DFT results

Q: What does r2SCAN+rVV10 give for the (100) surface of ReOF4 (C2/c) (ending in 2 F over OF)?
A: The magnetic moment within the atomic spheres of the uppermost Re atoms is 0.34 Bohr magnetons.

Q: What does r2SCAN+rVV10 give for the (100) surface of K2MoOCl5 (Pnma) (ending in half a plane of Cl over Cl)?
A: The magnetic moment within the atomic spheres of the uppermost Mo atoms is 0.39 Bohr magnetons.

Q: What does r²SCAN give for the (001) surface of Gd2ZnO4 (C2/m) (ending in O over Gd)?
A: The magnetic moment within the atomic spheres of the uppermost Gd atoms is 6.84 Bohr magnetons.

Task: estimate the r2SCAN+U result for Ba2CrO3F(001) (P4/nmm) (F-terminated, with Ba beneath).
Answer: magnetic moment within the atomic spheres of the uppermost Cr atoms 2.31 Bohr magnetons

Q: What does r²SCAN give for the (100) surface of VAuGa (P4/nmm) (ending in half a plane of VAuGa over VAuGa)?
A: The magnetic moment within the atomic spheres of the uppermost V atoms is 2.31 Bohr magnetons.

Task: estimate the r²SCAN result for MoFe2B4(112) (Immm) (B-terminated, with FeB beneath).
Answer: magnetic moment within the atomic spheres of the uppermost Fe atoms 2.40 Bohr magnetons

Q: What does r²SCAN give for CuMg5O6(021) (C2/m) (terminated by half a plane of O, with half a plane of Cu, half a plane of O and Mg beneath)?
A: The magnetic moment within the atomic spheres of the uppermost Cu atoms is 0.55 Bohr magnetons.

Task: estimate the r2SCAN+rVV10 result for the (100) surface of C3H8Cl5N2NaO2Os (P-1) (ending in H over H, C (out of CHN), N (out of HNClO), Cl, C, HClO (out of HNClO), H, HN (out of CHN), C, NaOs and H).
Answer: magnetic moment within the atomic spheres of the uppermost Os atoms 0.96 Bohr magnetons

Task: estimate the r²SCAN result for Ca4FeN4(001) (Ibca) (N-terminated, with 2 Ca beneath).
Answer: magnetic moment within the atomic spheres of the uppermost Fe atoms 1.48 Bohr magnetons

Q: What does r²SCAN give for cubic Laves phase GdIr2(100) (terminated by half a plane of Gd, with 2 Ir beneath)?
A: The magnetic moment within the atomic spheres of the uppermost Gd atoms is 7.13 Bohr magnetons.

Q: What does r²SCAN give for the (20-1) surface of Mn3As2 (C2/m) (ending in half a plane of Mn over MnAs)?
A: The magnetic moment within the atomic spheres of the uppermost Mn atoms is 3.91 Bohr magnetons.

Task: estimate the r2SCAN+U result for the (100) surface of Ni3Sb4O6F6 (I-43m) (ending in half a plane of O2F2 over 2 Sb).
Answer: magnetic moment within the atomic spheres of the uppermost Ni atoms 1.70 Bohr magnetons

Q: What does r²SCAN give for Ag6BiF12(001) (P-1) (Ag-terminated, with F and AgF beneath)?
A: The magnetic moment within the atomic spheres of the uppermost Ag atoms is 0.12 Bohr magnetons.

Q: What does r²SCAN give for BaPtTaO6(0001) (P312) (terminated by half a plane of Ba, with 3 O beneath)?
A: The magnetic moment within the atomic spheres of the uppermost Pt atoms is 0.31 Bohr magnetons.

Task: estimate the r²SCAN result for the (11-20) surface of MgCr6P4 (P-6m2) (ending in P over 2 Cr).
Answer: magnetic moment within the atomic spheres of the uppermost Cr atoms 3.20 Bohr magnetons

Q: What does r2SCAN+rVV10 give for the (100) surface of C24H32CuN4O6 (P-1) (ending in H (out of CH3) over H (out of CH2), CH (out of CH2), H, CO, CH2 (out of CH3) and H)?
A: The magnetic moment within the atomic spheres of the uppermost Cu atoms is 0.66 Bohr magnetons.